Calculated properties

Zr₂Ir₃CuSi₄ (P-4m2, #115), biaxially strained by +3% in the (001) plane / optPBE-vdW / N(E) within ~0.2 eV of EF: 0.533 states/eV per atom / mean biaxial stress (tension positive): 3.425 GPa
LaTiFe₂Ge₂ (P-3m1, #164) / BLYP / N(E) within ~0.2 eV of EF: 0.694 states/eV per atom
PdTe₅ (C2/m, #12) / rSCAN / N(E) within ~0.2 eV of EF: 0.146 states/eV per atom
PaRu₂In (Fm-3m, #225) / DFT (PBEsol) (remark: doubtful: the average over energy may be far from the value at the Fermi level itself, and can even change the other way) / N(E) within ~0.2 eV of EF: 1.154 states/eV per atom / mean Fermi velocity ⟨vF⟩: 1.250 10⁵ m/s
Co3AuSn6 (R-3m) / r2SCAN meta-GGA / N(E) within ~0.2 eV of EF: 0.511 states/eV per atom
Al₈Ge (I4/mmm, #139) / r2SCAN meta-GGA / N(E) within ~0.2 eV of EF: 0.378 states/eV per atom
B1 zinc selenide / DFT (PBEsol) / N(E) within ~0.2 eV of EF: 0.350 states/eV per atom / mean Fermi velocity ⟨vF⟩: 4.905 10⁵ m/s
Ti₂GaC (R3m, #160), ε_[1-100] = +2%, uniaxial / HSE06 hybrid DFT / N(E) within ~0.2 eV of EF: 0.219 states/eV per atom / mean Fermi velocity ⟨vF⟩: 6.080 10⁵ m/s / strain energy: 5.138 meV per atom / uniaxial stress (tension positive): 6.035 GPa
ZrSnSe₂Te₂ (P2/m, #10) / HSE06+D3(BJ) / N(E) within ~0.2 eV of EF: 0.220 states/eV per atom
RuNi₂Al₃ (P-3m1, #164) / HSEsol / N(E) within ~0.2 eV of EF: 0.344 states/eV per atom / elastic tensor component C11: 313.9 GPa / elastic tensor component C12: 166.5 GPa / elastic tensor component C13: 110.4 GPa / elastic tensor component C33: 376.5 GPa / elastic tensor component C44: -26.53 GPa
Au2CuSnTe4 (I-42m) / optB88-vdW / N(E) within ~0.2 eV of EF: 0.445 states/eV per atom
Co₂RuSi₂ (R3m, #160) / HSE06 hybrid DFT / N(E) within ~0.2 eV of EF: 0.251 states/eV per atom / spin polarisation of the electronic states near the Fermi level: -18.60 % / maximum local spin moment: 1.371 μB
cubic perovskite BaNbO₃, biaxially strained by -0.5% in the (111) plane / HSE06 hybrid DFT / N(E) within ~0.2 eV of EF: 0.174 states/eV per atom
rock-salt cadmium selenide, ε_[001] = +0.75%, uniaxial / AM05 / N(E) within ~0.2 eV of EF: 0.312 states/eV per atom / mean Fermi velocity ⟨vF⟩: 4.079 10⁵ m/s / strain energy: 0.246 meV per atom / uniaxial stress (tension positive): 0.626 GPa
Ag3Cu3Sn2 (R3m), at 3 GPa / DFT-LDA / N(E) within ~0.2 eV of EF: 0.218 states/eV per atom
HfZrFe₇ (Cm, #8) / DFT (PBEsol) / N(E) within ~0.2 eV of EF: 1.019 states/eV per atom / spin polarisation of the electronic states near the Fermi level: -22.24 % / maximum local spin moment: 2.125 μB
ZnInPO (Pmc2₁, #26) / r2SCAN meta-GGA / N(E) within ~0.2 eV of EF: 0.048 states/eV per atom
C40 VSi2 (P6222), +0.5% biaxial strain in the (11-20) plane / MS-B86bl / N(E) within ~0.2 eV of EF: 0.567 states/eV per atom / strain energy: 1.008 meV per atom / mean biaxial stress (tension positive): 2.353 GPa
Nb₅Te₄ (I4/m, #87), biaxially strained by +0.5% in the (001) plane / SOGGA11 / N(E) within ~0.2 eV of EF: 0.616 states/eV per atom
Pd₃Ag₂Sb (Cmmm, #65) / DFT-LDA / N(E) within ~0.2 eV of EF: 0.445 states/eV per atom
Sr4CaZn (P4/mmm) / HSE06 hybrid DFT / N(E) within ~0.2 eV of EF: 0.998 states/eV per atom
LaRu₂AsP (I4mm, #107) / r2SCAN meta-GGA / N(E) within ~0.2 eV of EF: 0.510 states/eV per atom
Mn₂Ga₂Se₅ (P-3m1, #164) / rVV10+SOC (remark: not the ground state) / N(E) within ~0.2 eV of EF: 0.260 states/eV per atom / maximum local spin moment: 4.165 μB / magnitude of the largest atomic orbital magnetic moment: 0.019 μB
CrPdP (P-62m, #189), ↑↑ spin arrangement / DFT (PBEsol) / N(E) within ~0.2 eV of EF: 0.398 states/eV per atom / spin polarisation of the electronic states near the Fermi level: 55.44 % / maximum local spin moment: 2.801 μB